- intermediate of the GaCl2(H2O)-NHGa(OH)2(H2O) + H3PO4 reaction (GaN cluster model, Ga–N cleavage, in water), 3 further explicit waters, etchant at 1 mol/L, a path on which the metal first binds the new group; at this point: with the bond whole and a new group other than water on the metal: ωB97M-V/SMD//B3LYP-D4 Wiberg index of the scissile Ga–N bond to the leaving group 0.55, IAO atomic charge at the Ga centre 1.04 e, IAO charge on the leaving N -0.95 e
- GaN, In(Ga)-Mn(Ga) pair, charge 0, spin 2, about Cs symmetry, nucleus: Ga with 4 N at 1.94 Å, 3.26 Å from the atom with the most spin, mean of 2 alike: PBEsol on HSE06 geometries ⁶⁹Ga quadrupolar coupling constant CQ 4.88 MHz, local spin population from Voronoi analysis 0.011 electrons
- a-InGaO (In:Ga = 1:5), Ga atom (bonded to 4 O; to 5 O without the defect; 2.65 Å from the defect) at an O vacancy (charge +2; the missing O was bonded to 3 Ga; nearest metals Ga at 2.1 Å, Ga at 2.3 Å, Ga at 2.7 Å, Ga at 2.7 Å and Ga at 3.8 Å): r2SCAN (remark: such values missed their lab check; a learned potential made the glass) ⁷¹Ga quadrupole coupling C_Q (eQV_zz/h) 20.7 MHz, quadrupolar asymmetry parameter ηQ 0.73
- CpH adsorbed on Al-terminated Ni2Al3(10-11): rev-vdW-DF2 (remark: this method missed its lab check on binding energies) Gibbs adsorption energy within the harmonic approximation at 200 °C and 10 Pa -0.62 eV, Gibbs adsorption energy within the harmonic approximation at 300 °C and 10 Pa -0.34 eV, Gibbs adsorption energy within the harmonic approximation at 400 °C and 10 Pa -0.06 eV
- zinc-blende Si0.5Ge0.5 (F-43m), Sn(Ge)-V(Si) pair, an ordered alloy, in its lowest form at each charge: DD-r²SCAN (remark: not checked against measurements) lowest principal value of the force dipole tensor at defect charge q = -2, Fermi level at the top of the valence band (positive when it dilates the crystal) -21.8 eV, middle of the three eigenvalues of the elastic dipole P, charge state q = -2, Fermi level pinned at the VBM, P > 0 for expansion 1.3 eV, maximum eigenvalue of the elastic dipole tensor Pij for q = -2 and EF = E_VBM (positive = expansive) 1.3 eV
- Ti_Al substitutional defect at the Σ7 (321)[-111] symmetric tilt GB in NiAl (CsCl type), most stable site, one solute atom per 0.92 nm²: r2SCAN nearest Ni neighbour distance from the Ti solute 2.44 Å, nearest Al neighbour distance from the Ti solute 2.73 Å, Bader charge on the Ti solute atom 1.41 e, V_Vor(Ti solute) 13.7 Å3
- Si(111) surface, reconstructed (2×2) with adatoms and rest atoms and initially bare, after adsorbing 5.9 HF per square nanometre, 1.53 nm² cell: r²SCAN+rVV10 (remark: a rebuilt layer, which a real surface needn't reach) Q_Bader (mean) of added H bound to 1 Si -0.64 e, mean H-Si bond length for added hydrogen bonded to 1 Si 1.492 Å
- B-Nb2O5, Sr(Nb) center, in the growth that favours it most, with chemical potentials relative to the elements of -6.87 eV for Sr and -7.36 eV for Nb: r²SCAN with HSE06 band edges (remark: not checked against measurements) ΔEf(q = +3) with the Fermi energy at the VBM 1.40 eV, ΔEf(q = +2) with the Fermi energy at the VBM 2.61 eV, ΔEf(q = +1) with the Fermi energy at the VBM 3.62 eV, ΔEf(q = 0) with the Fermi energy at the VBM 5.19 eV, ΔEf(q = -1) with the Fermi energy at the VBM 6.88 eV, ΔEf(q = -2) with the Fermi energy at the VBM 9.40 eV
- β-Si3N4 (P63/m), Mg on Si's site next to Ti on Si's site, charge -1, spin 1/2, about C1 symmetry, nucleus: Si with 4 N at 1.72 to 1.74 Å, 1.74 Å from the atom with the most spin, the lower in isotropic coupling's size of 2 such: r²SCAN on HSE06 geometries (remark: the isotropic part lacks core polarization) ²⁹Si Fermi contact term 27.3 MHz, ²⁹Si dipolar hyperfine coupling T (A∥ = a_iso + 2T) 0.41 MHz
- amorphous In-Zn oxide (In:Zn = 2:1), In atom (neighbours O at 2.13, 2.14, 2.18, 2.23 and 2.24 Å; H at 1.95 Å; nearest metal Zn at 3.29 Å; 1.95 Å from the defect) at an O vacancy holding one H (charge -1; as H on metal; the missing O was bonded to 4 In; nearest metals In at 2.0 Å, In at 2.2 Å, In at 2.3 Å, In at 2.6 Å and Zn at 3.5 Å): r2SCAN (remark: such values missed their lab check, which had only other elements; a learned potential made the glass; it may ionize in a larger cell; metals trap two of the electrons, and in HSE06 such forms are almost never as stable as charge +1) ¹¹⁵In NMR quadrupolar coupling parameter C_Q -175 MHz, quadrupolar asymmetry parameter ηQ 0.72
- wet-etch step in which HF2⁻ breaks the Ge-Ge bond of Ge(OH)-Ge at a corner of a ten-atom germanium cluster terminated by H (cluster model of the (111) Ge face), in aqueous solution, 3 further explicit waters, etchant at 1 mol/L, associative path: r²SCAN-D4/SMD//B3LYP-D4 (remark: this method missed its lab check; the change with temperature is unreliable; ωB97M-V's barriers for Ge and SiGe are far above those from measured etch rates) base-10 logarithm of the per-bond Eyring rate in s⁻¹ at 80 °C and an etchant concentration of 1 mol L⁻¹ -6.8
- baddeleyite (O2Zr), Ni(Zr) center, charge +1, spin 1/2, about C1 symmetry, nucleus: Zr with 7 O at 2.03 to 2.47 Å, 2.47 Å from the atom with the most spin: DD-PBE0 on HSE06 geometries (remark: a lower, rearranged state exists) local spin population from Voronoi analysis -0.008 electrons
- surface reaction N2O_ads → NO_ads + N_ads on Ir(111) with 7.8 × 10¹⁴ cm⁻² of preadsorbed Cl, 1.03 nm² cell: harmonic transition-state theory on RPBE//rev-vdW-DF2 (remark: the layer rearranges into a higher form than its reference, and a lower one may exist; the search may have missed a lower arrangement of the layer; an earlier saddle may be higher) common logarithm of the rate constant of the back reaction in s⁻¹ per site, at 300 °C and unit coverages 3.3
- gaseous ZrCl3(hmds), name: (bis(trimethylsilyl)amido)trichlorozirconium: ωB97M-V without VV10//ωB97X-D3(BJ) electric dipole moment 4.11 D
- the reaction cyclo[C(CHCHO)CHCHCHCH]* → cyclo[C(CHCH)CHCHCHCH]* + O* on Rh(100): optB88-vdW//rev-vdW-DF2 (remark: the same calculation in rev-vdW-DF2 missed its lab check) activation energy from the adsorbed reactant 1.27 eV, ETS relative to the gas-phase reactant -3.43 eV
- P21/c HfO2 co-doped with 12.5% La and 6.25% Si on the cation sublattice, charge-compensated by vacancies on 3.12% of O sites, stress-free, one quasi-random Hf26La4Si2O62 cell: r2SCAN (remark: not checked against measurements; a more distorted form of the stress-free monoclinic phase is lower) one third of the trace of the optical dielectric tensor 4.37
- reaction ZrCl4(g) + 5 [Al(CH3)2Cl]2(g) → ZrAl3(s) + 7 Al(CH3)Cl2(g) + 13 CH3(g): optB88-vdW//rev-vdW-DF2 (remark: this method missed its lab check, putting depositions too far uphill) ΔE_elec of reaction 30.06 eV, Gibbs free energy change at 200 °C for gaseous reactants and products each at 1 bar 18.59 eV, Gibbs free energy change at 300 °C for gaseous reactants and products each at 1 bar 16.51 eV, Gibbs free energy change at 400 °C for gaseous reactants and products each at 1 bar 14.46 eV
- amorphous In2O3, O atom (bonded to 4 In; 2.66 Å from the defect) at interstitial H (charge +1; as a hydroxyl; nearest metals In at 2.5 Å, In at 2.6 Å, In at 2.7 Å, In at 2.8 Å and In at 2.9 Å): LAK on r²SCAN geometries (remark: such values missed their lab check; a learned potential made the glass) ¹⁷O NMR quadrupolar coupling parameter C_Q 2.12 MHz
- cubic O3Y2, H(i)-H(i) pair, charge -1, spin 1/2, about C3 symmetry, nucleus: Y with 6 O at 2.29 Å and 1 H at 2.49 Å, 2.49 Å from the atom with the most spin: PBEsol on HSE06 geometries (remark: this charge is never the stable one) local spin population from Voronoi analysis 0.004 electrons
- orthorhombic O3PbZr, F(O) center, on the 4g site with 2 Zr + 1 Pb neighbours at a mean 2.21 Å: r2SCAN QTAIM charge of the F atom with the defect in the +1 charge state -0.84 e, QTAIM charge of the F atom with the defect in the -1 charge state -0.85 e
- amorphous In-Ga-Zn oxide (In:Ga:Zn = 2:1:2), O atom (neighbours Zn at 1.97 Å (which has 4 O), In at 2.05 Å (4 O), In at 2.17 Å (6 O), Zn at 2.44 Å (5 O); 2.22 Å from the defect) at an O vacancy (charge +2; the missing O was bonded to 2 In, 1 Ga and 1 Zn; nearest metals Zn at 2.0 Å, Ga at 2.5 Å, In at 2.6 Å, In at 2.7 Å and Ga at 2.8 Å): LAK ΔSCF on r²SCAN geometries (remark: not checked against measurements; a learned potential made the glass; without the cell's charged background, about 0.2 eV higher per unit of positive charge) ΔEB(O 1s) with respect to the pristine-film O average -0.02 eV
- Si2Zr (Cmcm), cleavage fracture on (100) planes, C49 structure, axes c < a < b, a cut that shares one atomic plane's atoms between the two sides, with 1 Zr and 1 Si per cell outermost on one side and 1 Zr and 3 Si per cell on the other: r2SCAN (remark: r2SCAN probably overstates the clean faces' magnetism; this cut was chosen for its relaxed work, and a flat one may break fewer bonds) cohesive stress at a rigid separation of 1.4 Å 15.9 GPa, cohesive stress at a rigid separation of 1.9 Å 9.89 GPa, cohesive stress at a rigid separation of 2.6 Å 3.75 GPa, cohesive stress at a rigid separation of 3.6 Å 1.55 GPa
- amorphous indium gallium zinc oxide with an atomic ratio of In:Ga:Zn = 10:1:1, O atom (bonded to 3 In and 1 Zn; 3.85 Å from the defect) at interstitial H (charge -1; as a hydroxyl; nearest metals Zn at 2.5 Å, In at 2.6 Å, In at 2.8 Å, In at 2.9 Å and In at 3.3 Å): r2SCAN (remark: not checked against measurements; a learned potential made the glass; it may ionize in a larger cell; metals trap two of the electrons, and in HSE06 such forms are almost never as stable as charge +1; without the cell's charged background, about 0.2 eV higher per unit of positive charge; with the core hole its sign may differ) O 1s binding energy shift in the initial-state approximation, relative to the O mean in the pristine film -0.42 eV, initial-state chemical shift of the O 1s XPS binding energy from the same atom's defect-free value 0.04 eV
- PtSi (Pnma), MnP-type structure, axes b < a < c, in shear on (010) along [100], other stresses relaxed: r2SCAN (remark: in r2SCAN the structure is unstable, or nearly so, even before it's strained) ε⊥ (normal to the slip plane) at shear strain γ = 1.4% 0.0 %, ε⊥ (normal to the slip plane) at shear strain γ = 3.5% 0.1 %, ε⊥ (normal to the slip plane) at shear strain γ = 7% 0.5 %, ε⊥ (normal to the slip plane) at shear strain γ = 10.5% 0.9 %, ε⊥ (normal to the slip plane) at shear strain γ = 14% 1.3 %, ε⊥ (normal to the slip plane) at shear strain γ = 17.5% 1.5 %
- tetragonal (P42/nmc) HfO2 with Ca on 6.25% of the cation sites and Nb on 12.5% of the cation sites, stress-free, one quasi-random Hf26Nb4Ca2O64 cell: r²SCAN+rVV10 (remark: the tetragonal cell is distorted, and is tetragonal only on average) unit-cell volume per cation site 33.74 Å3
- Ge(100)(2×1)-H (one H atop each dimer atom) with 4.7 Br per nm² substituted for H, 1.28 nm² cell: r²SCAN+rVV10 (remark: from a provisional projection) arithmetic mean of the Br-Ge ICOHP over added Br atoms bonded to 1 Ge -5.85 eV, mean Br-Ge bond order (ICOBI) for added Br bonded to 1 Ge 0.93
- a-SiO2 (4.1 F/nm²), etch step (*O)SiF3 + COF2(g) → *OCOF + SiF4(g) (COF2 breaking the last Si-O back bond; once the site has reacted with 2 HF), at the Si that starts bonded to F at 1.56, F at 1.57, F at 1.57 and O at 1.60 Å, whose 1.60 Å bond breaks, 1.45 nm² cell: transition-state theory on HSE06-D3(BJ)//r²SCAN+rVV10 (remark: r2SCAN+rVV10 missed its lab check on barriers; one patch of a glass that a learned potential made; one site of one small amorphous model; the surface is metastable, as it has a lower form) common logarithm of the rate in s⁻¹ per empty site for crossing the barrier from the gas at 1 Torr and 25 °C -40.0, common logarithm of the rate in s⁻¹ per empty site for crossing the barrier from the gas at 1 Torr and 250 °C -23.1, common logarithm of the rate in s⁻¹ per empty site for crossing the barrier from the gas at 1 Torr and 600 °C -13.9, common logarithm of the rate coefficient in s⁻¹ for crossing the barrier from the adsorbed state at 25 °C -33.5, common logarithm of the rate coefficient in s⁻¹ for crossing the barrier from the adsorbed state at 250 °C -14.8, common logarithm of the rate coefficient in s⁻¹ for crossing the barrier from the adsorbed state at 600 °C -4.9
- anatase O2Ti (I41/amd), N(O) center, net spin 1 μB at charge +2 and 0 μB at charge +1, in a metastable form at charge +2: HISS (remark: one charge is never the lowest (negative U); the host also self-traps holes; such values missed their lab check) emission FWHM at 0 K for hole capture in charge state +1 0.61 eV
- the reaction Si(CH3)3(N(C(CH3)(NCH3))(CH3))* → Me-amd* + Si(CH3)3* on Ni(111), Me-amd: N,N'-dimethylacetamidinate: r²SCAN+rVV10//rev-vdW-DF2 (remark: not checked against measurements) surface reaction energy ΔE, each adsorbate in its own cell -0.56 eV
- gaseous InH(NH2)2, name: diamidohydridoindium: binary-encounter-Bethe (BEB) theory on G0W0 levels//ωB97X-D3(BJ) (remark: not checked against measurements) electron ionization (EI) cross-section peak energy 77 eV
- Mo (Im-3m), B_i-C_i defect pair, 108-site supercell, 1.58 Å apart, sharing no host neighbours, B beside 4 Mo, C beside 4 Mo: RPBE on rescaled r²SCAN geometries (remark: not checked against measurements; the interaction reaches far, so further shells and periodic images may matter) binding energy (positive for attraction) -0.958 eV
- ordered Hf0.5Zr0.5O2 (Pc), Ga(Hf)-H(i) pair, polar orthorhombic phase, Hf and Zr in alternate (001) planes, charge -1, spin 1/2, about C1 symmetry, nucleus: Hf with 7 O at 2.05 to 2.25 Å, 3.39 Å from the atom with the most spin: DD-PBE0 on HSE06 geometries (remark: this charge is never the stable one) local spin population from Voronoi analysis 0.003 electrons